DFT results

1. outward diffusion of Cl at the Mo/Si-terminated tetragonal MoSi2(110) surface, chlorine at 1.9 atoms/nm², subsurface-to-surface, from the lowest-energy site 2.15–4.3 Å deep to the lowest-energy surface site: BEEF-vdW on rescaled rev-vdW-DF2 geometries (remark: not checked against measurements; metastable, as a structure with a displaced host atom lies over 1 eV lower; a lower route may have been missed; the saddle leads to a state with a displaced host atom; not the effective barrier, as the route passes a lower minimum that would trap the atom) saddle-point energy relative to the initial site, ZPE not included 0.18 eV
2. F migration toward the interior of CoSi at its Co/Si-terminated (100) facet, weakest-bound F_ads of 4 per cell (5.1 atoms nm⁻²), starting in the first 2.15 Å below the surface and ending 2.15–4.3 Å below it, both at minimum-energy sites, coadsorbates staying on the surface: RPBE on rescaled rev-vdW-DF2 geometries (remark: not checked against measurements; the saddle leads to a state with a displaced host atom; not the effective barrier, as the route passes a lower minimum that would trap the atom) saddle-point energy relative to the initial site, ZPE not included 1.31 eV
3. S migration toward the interior of RuAl at its Al/Ru-terminated (110) facet, sulfur at 1.3 atoms per nm², moving from its lowest energy minimum at depths up to 2.15 Å to its lowest at depths of 2.15 to 4.3 Å: BEEF-vdW on rescaled rev-vdW-DF2 geometries (remark: not checked against measurements; metastable, as a structure with a displaced host atom lies over 1 eV lower; the saddle leads to a state with a displaced host atom; not the effective barrier, as the route passes a lower minimum that would trap the atom) saddle-point energy relative to the initial site, ZPE not included 0.08 eV
4. outward diffusion of O at the Si/Ti-terminated TiSi(210) surface, axes b < c < a, the most weakly bound atom of an adsorbed layer of 5.1 O atoms/nm² (5 per cell), with the others left on the surface, from its most stable site 2.15 to 4.3 Å deep to that up to 2.15 Å deep: rev-vdW-DF2 (remark: not checked against measurements; not the effective barrier, as the route passes a lower minimum that would trap the atom) saddle-point energy relative to the initial site, ZPE not included 0.74 eV
5. outward O diffusion at Si-terminated C54 TiSi2(111), axes a < b < c, the most weakly bound atom of an adsorbed layer of 4.4 O atoms/nm² (3 per cell), with the others left on the surface, from its most stable site 2.15 to 4.3 Å deep to that up to 2.15 Å deep: BEEF-vdW on rescaled rev-vdW-DF2 geometries (remark: not checked against measurements; the clean surface is partly reconstructed; not the effective barrier, as the route passes a lower minimum that would trap the atom) saddle-point energy relative to the initial site, ZPE not included 0.47 eV
6. inward diffusion of P at the Si-terminated IrSi(011) surface, axes b < a < c, 1.3 P atoms/nm², from its most stable site up to 2.15 Å deep to that 2.15 to 4.3 Å deep: BEEF-vdW on rescaled rev-vdW-DF2 geometries (remark: not checked against measurements; a host atom moved far off its site; metastable, as a structure with a displaced host atom lies over 1 eV lower; a whole plane shifted sideways, so it may depend on the slab's size; the saddle leads to a state with a displaced host atom; not the effective barrier, as the route passes a lower minimum that would trap the atom) saddle-point energy relative to the initial site, ZPE not included 1.53 eV
7. inward diffusion of O at the TiN(100) surface, weakest-bound O_ads of 4 per cell (5.6 atoms nm⁻²), starting in the first 2.15 Å below the surface and ending 2.15–4.3 Å below it, both at minimum-energy sites, coadsorbates staying on the surface: BEEF-vdW on rescaled rev-vdW-DF2 geometries (remark: not checked against measurements; a host atom moved far off its site; the saddle leads to a state with a displaced host atom; not the effective barrier, as the route passes a lower minimum that would trap the atom) saddle-point energy relative to the initial site, ZPE not included 2.22 eV
8. O diffusion away from the bulk at the Al-terminated NiAl(100) surface, 7 O adatoms per cell (10.6 per nm²), the least tightly bound one going from its lowest-energy absorbed state 2.15–4.3 Å deep to the lowest-energy one up to 2.15 Å deep, the rest staying on the surface: r2SCAN+rVV10 on rescaled rev-vdW-DF2 geometries (remark: not checked against measurements; the layer reconstructs the surface, and other reconstructions may be lower; a whole plane shifted sideways, so it may depend on the slab's size; metastable, as a structure with another adatom moved lies lower; the saddle leads to a state with a displaced host atom; not the effective barrier, as the route passes a lower minimum that would trap the atom) saddle-point energy relative to the initial site, ZPE not included 0.03 eV
9. outward diffusion of F at the Mo(100) surface, the most weakly bound atom of an adsorbed layer of 10.1 F atoms/nm² (8 per cell), with the others left on the surface, from its most stable site 2.15 to 4.3 Å deep to that up to 2.15 Å deep: r2SCAN+rVV10 on rescaled rev-vdW-DF2 geometries (remark: not checked against measurements; not the effective barrier, as the route passes a lower minimum that would trap the atom) saddle-point energy relative to the initial site, ZPE not included 0.06 eV
10. outward diffusion of F at the Al-terminated γ-TiAl(110) surface, indices of the four-atom cell, the most weakly bound atom of an adsorbed layer of 10.2 F atoms/nm² (7 per cell), with the others left on the surface, from its most stable site up to 2.15 Å deep to that on the surface: r2SCAN+rVV10 on rescaled rev-vdW-DF2 geometries (remark: not checked against measurements; the slab may have a lower magnetic state; metastable, as a structure with another adatom moved lies lower; a lower route may have been missed; not the effective barrier, as the route passes a lower minimum that would trap the atom) saddle-point energy relative to the initial site, ZPE not included 0.07 eV
11. F diffusion from a deeper to a shallower site at Ni/Si-terminated NiSi(010), cell axes b < a < c, 1.7 F per nm², starting at the favoured site 2.15–4.3 Å deep and ending at the favoured site ≤ 2.15 Å deep: rev-vdW-DF2 (remark: not checked against measurements; a lower route may have been missed; the saddle leads to a state with a displaced host atom; not the effective barrier, as the route passes a lower minimum that would trap the atom) saddle-point energy relative to the initial site, ZPE not included 0.16 eV
12. O diffusion from a deeper to a shallower site at Al/Co-terminated CoAl(110), 7 O adatoms per cell (10.3 per nm²), the least tightly bound one going from its lowest-energy absorbed state 2.15–4.3 Å deep to the lowest-energy one up to 2.15 Å deep, the rest staying on the surface: RPBE on rescaled rev-vdW-DF2 geometries (remark: not checked against measurements; magnetic, but relaxed without spin; not the effective barrier, as the route passes a lower minimum that would trap the atom) saddle-point energy relative to the initial site, ZPE not included 0.13 eV
13. O diffusion away from the bulk at the Si-terminated NbSi2(10-12) surface, least tightly bound of 10 adsorbed O per cell (9.8 per nm²), returning to its most stable surface site from its most stable site up to 2.15 Å below, with the others kept on the surface: BEEF-vdW on rescaled rev-vdW-DF2 geometries (remark: not checked against measurements; the layer reconstructs the surface, and other reconstructions may be lower; metastable, as a structure with another adatom moved lies lower; the saddle leads to a state with another adatom moved; not the effective barrier, as the route passes a lower minimum that would trap the atom) saddle-point energy relative to the initial site, ZPE not included 1.89 eV
14. inward diffusion of B at the N-terminated ε-TaN(10-11) surface, from the most stable adsorbed state of B to its most stable absorbed state at depth ≤ 2.15 Å, at 1.2 atoms/nm²: r2SCAN+rVV10 on rescaled rev-vdW-DF2 geometries (remark: not checked against measurements; a lower route may have been missed; the saddle leads to a state with a displaced host atom; not the effective barrier, as the route passes a lower minimum that would trap the atom) saddle-point energy relative to the initial site, ZPE not included 2.72 eV
15. inward diffusion of O at the Si-terminated CoSi2(111) surface, the most weakly bound atom of an adsorbed layer of 10.1 O atoms/nm² (5 per cell), with the others left on the surface, from its most stable site up to 2.58 Å deep to that 2.58 to 5.16 Å deep: BEEF-vdW on rescaled rev-vdW-DF2 geometries (remark: not checked against measurements; the thin clean slab is slightly more stable with its upper planes slid; the layer reconstructs the surface, and other reconstructions may be lower; metastable, as a structure with a displaced host atom lies over 1 eV lower; the saddle leads to a state with a displaced host atom; not the effective barrier, as the route passes a lower minimum that would trap the atom) saddle-point energy relative to the initial site, ZPE not included 0.87 eV
16. outward diffusion of P at the stepped Rh(211) surface, 1.4 P atoms/nm², from its most stable site 2.15 to 4.3 Å deep to that on the surface: RPBE on rescaled rev-vdW-DF2 geometries (remark: not checked against measurements; a host atom moved far off its site; metastable, as a structure with a displaced host atom lies lower; a lower route may have been missed; not the effective barrier, as the route passes a lower minimum that would trap the atom) saddle-point energy relative to the initial site, ZPE not included 0.58 eV